| Compound | Space group | System | Method | Remark | Result |
|---|---|---|---|---|---|
| aqueous cleavage of the Si-O bond of SiH-O at a corner of the cage Si4O6, whose other corners bear H (a cluster model of hydrogen silsesquioxane) by F⁻ | - | 3 further explicit waters, etchant at 1 mol/L, associative path | PBE0-D3(BJ)/SMD//B3LYP-D4 | this method missed its lab check; no saddle was found, so a constrained structure stands in for it; in ωB97M-V/SMD it lies below a neighboring minimum, so is no barrier from that side | relative Gibbs energy of TS1 (Si-F formation, 25 °C, separated reactants taken as zero) 39.8 kJ/mol |
| amorphous AlOF (a-AlOF) | - | reaction AlI* + 2 F* → Al vacancy + AlF2I(g) at a top Al atom (originally bonded to 4 F and 2 O), in a rebuilt form of the surface, 1.39 nm² cell | RPBE//r2SCAN+rVV10 | not checked against measurements; one site of one small amorphous model | energy required for desorption of the etch product 2.67 eV |
| activated complex in the gas-phase protolytic reaction between SiH<sub>2</sub>Cl<sub>2</sub> and N<sub>2</sub>H<sub>4</sub> that yields SiHCl<sub>2</sub>NHNH<sub>2</sub> and H<sub>2</sub> | - | singlet path | ωB97X-D3(BJ) | - | length of the breaking Si–H bond 1.80 Å; Mayer bond order of the scissile silicon–hydrogen bond 0.51; length of the breaking H–N bond 1.25 Å; Mayer bond order of the scissile hydrogen–nitrogen bond 0.44; d(Si–N) of the forming bond 1.84 Å; Si–N Mayer bond order (forming bond) 0.88 |
| quartz (SiO<sub>2</sub>) | P3<sub>2</sub>21, no. 154 | hydrogen–hydrogen complex (H<sub>i</sub>–H<sub>i</sub>), charge -1, spin 1/2, about C2 symmetry, nucleus: O with 2 Si at 1.60 to 1.61 Å, 2.4 Å from the atom with the most spin, mean of 2 alike | PBEsol on HSE06 geometries | this charge is never the stable one | isotropic ¹⁷O HFCC -11.7 MHz; ¹⁷O anisotropic HFCC A<sub>aniso</sub> (A∥ = A<sub>iso</sub> + 2A_aniso) -1.49 MHz; C<sub>Q</sub>(¹⁷O) -5.29 MHz; integrated spin magnetization in the atom's Voronoi volume 0.010 electrons |
| In-Ga-Zn oxide (amorphous, 3:1:2 metal atomic ratio) | - | O atom (bonded to 3 In and 1 Ga; 3.79 Å from the defect) at an O vacancy (charge +2; the missing O was bonded to 3 In and 1 Zn; nearest metals Zn at 1.9 Å, In at 1.9 Å, In at 2.6 Å, In at 2.9 Å and In at 3.0 Å) | r2SCAN meta-GGA | not checked against measurements; a learned potential made the glass; without the cell's charged background, about 0.2 eV higher per unit of positive charge; with the core hole its sign may differ | initial-state O 1s core-level binding energy shift relative to the O average in the defect-free film -0.27 eV; O 1s binding energy shift without final-state effects, relative to the same atom in the absence of the defect 0.01 eV |
| Al/Sc-terminated (111) face of Al<sub>3</sub>Sc with one zirconium atom substituted at a top-layer aluminum site | - | - | RPBE on rescaled rev-vdW-DF2 geometries | the same calculation in rev-vdW-DF2 missed its lab check on pure metals | substitution energy E<sub>sub</sub> (Zr on the Al site, elemental solid reference states) 0.77 eV; seg. energy (ref. like site at depth 4.9 Å, negative favors this site) -0.26 eV |
| HCHO* → CH<sub>2</sub>* + O* on the Sc/Si-terminated ScSi(010) surface (lattice constants c < a < b) | - | - | rev-vdW-DF2 | not checked against measurements; the program warned about an electronic state | surface reaction energy ΔE, each adsorbate in its own cell -0.63 eV |
| gas-phase reaction GeCpMe3 → GeMe3 + Cp | - | - | ωB97M(2)//PBE0-D3(BJ) | not checked against measurements | bond dissociation energy at 298 K (as an enthalpy) 282.3 kJ/mol |
| gaseous S(NEtMe)2 | - | - | PBE0-D3(BJ) | - | S-N bond length (central atom to ligand) 1.671 Å; intrinsic atomic orbital (IAO) charge of the central S atom 0.41 e; q<sub>Bader</sub>(S), central atom 0.91 e |
| gaseous AlH3 | - | name: aluminium trihydride | binary-encounter-Bethe (BEB) theory on Hartree-Fock orbitals with an ωB97M-V threshold | not checked against measurements | total ionisation cross section σ<sub>ion</sub> for 12 eV electrons 0.196 Å²; total ionisation cross section σ<sub>ion</sub> for 15 eV electrons 1.08 Å²; total ionisation cross section σ<sub>ion</sub> for 20 eV electrons 2.51 Å²; total ionisation cross section σ<sub>ion</sub> for 30 eV electrons 4.07 Å²; total ionisation cross section σ<sub>ion</sub> for 50 eV electrons 4.81 Å²; total ionisation cross section σ<sub>ion</sub> for 70 eV electrons 4.69 Å² |
| one Co interstitial in organosilicate glass (SiCOH) with one CH3 per Si | - | Fermi level at mid-gap | r2SCAN meta-GGA | not checked against measurements; the glass is a bond-switching model; a higher charge may be more stable | q of the most stable charge state 1 e |
| gaseous Ti(SiCl3)(NMe2)3 | - | - | PBE0-D3(BJ) | - | Ti-Si bond length (central atom to ligand) 2.587 Å; Ti-N bond length (central atom to ligand) 1.871 Å; intrinsic atomic orbital (IAO) charge of the central Ti atom 1.15 e; q<sub>Bader</sub>(Ti), central atom 1.95 e |
| free-standing (010) slab of monoclinic (P21/c) HfO<sub>2</sub> with 6 cation layers | - | with 1 HF taken up on each face per 26 Å² cell | r2SCAN+rVV10 | not checked against measurements | relative change in interlayer spacing from the bulk value for cation layers 1 and 2 (layer 1 at the surface, mean of the two faces) 0.1 %; relative change in interlayer spacing from the bulk value for cation layers 2 and 3 (layer 1 at the surface, mean of the two faces) 0.3 %; relative change in interlayer spacing from the bulk value for cation layers 3 and 4 (layer 1 at the surface, mean of the two faces) -0.1 % |
| Si(100)-(2×1):F with F–Si–Si–F dimers | - | - | r2SCAN ΔSCF on r2SCAN+rVV10 geometries | - | Si 2p3/2 binding energy (interior line, about 6 Å deep, referenced to the vacuum level, calibrated to one measured line) 105.54 eV |
| Si–H bond cleavage in the silicon cluster model SiH(SiH<sub>3</sub>)<sub>2</sub>-H by OH⁻ in aqueous solution | - | 1 further explicit water, etchant at 1 mol/L, associative path | PBE0-D3(BJ)/SMD//B3LYP-D4 | this method missed its lab check; with so few waters the separated reactants lie too high, so the etchant seems too reactive | Gibbs free energy of the reactant complex relative to the separated reactants at 25 °C 26.7 kJ/mol; relative Gibbs energy of TS1 (Si-O formation, 25 °C, separated reactants taken as zero) 39.2 kJ/mol; Gibbs free energy of the intermediate (adduct) relative to the separated reactants at 25 °C 7.8 kJ/mol; ΔG<sub>TS2</sub> (Si-H breaking + H transfer, T = 25 °C, relative to the free reactants) 41.3 kJ/mol; Gibbs energy ΔG of the post-reactive complex relative to the reactants at infinite separation (25 °C) -55.6 kJ/mol |
| gas-phase reaction Ru(guan)3 → Ru(guan)2 + guan | - | guan: N,N'-diisopropyl-2-dimethylamidoguanidinato | a collision-limit estimate on PBE0-D3(BJ) | not checked against measurements | maximum possible log10 k∞ at 200 °C, k∞ in s⁻¹ -3.9; maximum possible log10 k∞ at 300 °C, k∞ in s⁻¹ 0.7; maximum possible log10 k∞ at 400 °C, k∞ in s⁻¹ 4.0 |